| formula | symmetry | functional | E_form [eV per atom] |
|---|---|---|---|
| Ta2CSeS | P3m1, #156 | r2SCAN+rVV10 | -1.01 |
| C15 Ru2La | Fd-3m, #227 | r2SCAN+rVV10 | -0.09 |
| Ta8Ga2CsTe8 | P4/m, #83 | DFT-r2SCAN | -0.51 |
| Au | P-3m1, #164 | r2SCAN+rVV10 | 0.11 |
| Ba4Cu3O8 | R3m, #160 | r2SCAN+U | -1.91 |
| Mn2BiTlO6 | R3, #146 | r2SCAN+rVV10 | -1.70 |
| YTl8NaTe6 | I4/m, #87 | r2SCAN+rVV10 | -0.64 |
| Cu2Ni10Y5 | Imm2, #44 | DFT-PBEsol | -0.37 |
| ThNiRhAl2 | P4/nmm | DFT (LDA) | -0.75 |
| NaCaAlTeO6 | P312 | r2SCAN+rVV10 | -2.33 |
| Ir2MnTa | P4/mmm, #123 | DFT-r2SCAN | -0.54 |
| InHf2 | P63/mmc, #194 | DFT-r2SCAN | -0.17 |
| Pt3Th3Sb4 | I-43d, #220 | DFT-r2SCAN | -1.27 |
| In8SbP7 | F-43m, #216 | r2SCAN+rVV10 | -0.30 |
| PbBi2O4 | C2/m | r2SCAN+rVV10 | -1.19 |
| IrTi3O | Pnma, #62 | DFT-r2SCAN | -1.60 |
| chalcopyrite GaCuS2 | - | DFT-HSE06 | -0.73 |
| LuGe2 | Cmmm, #65 | DFT-r2SCAN | -0.56 |
| CsScTe2 | R-3m | DFT-HSE06 | -1.43 |
| Pt3IrSi2 | P-4m2, #115 | DFT-r2SCAN | -0.79 |
| Li4YbZn | P-6m2 | DFT-r2SCAN | -0.04 |
| MnP-type RhSb | - | DFT-r2SCAN | -0.52 |
| Sc4C2SBr | R-3m | DFT-r2SCAN | -1.39 |
| Ir2La2O7 | Pnnm, #58 | DFT-r2SCAN | -2.12 |